At the HSE06 level, the (0 0 1) surface plane of Ti2VSi6 (space group C222) (d_slab = 6.5 Å) (remark: doubtful: it includes the strain energy of another functional's geometry) shows a specific surface energy of 2.14 J m⁻². At the PBEsol level, the (1 1 0) surface plane of SbPS4 (antimony thiophosphate) (space group C222_1) (d_slab = 10.9 Å) (remark: doubtful: the cells may differ in a second way, such as a distortion that only some of them made, so their differences needn't come from the stated change) shows a specific surface energy of -0.13 J m⁻². According to optPBE-vdW, the (1 0 0) surface plane of Co7Ga3 (space group C2/m) (d_slab = 11.3 Å) (remark: doubtful: it includes the strain energy of another functional's geometry) has a specific surface energy of 1.83 J m⁻². At the LDA level, the (11-20) surface plane of MgIn2As2 (space group P6_3/mmc) (d_slab = 8.1 Å) (remark: doubtful: it includes the strain energy of another functional's geometry) shows a specific surface energy of 0.73 J m⁻².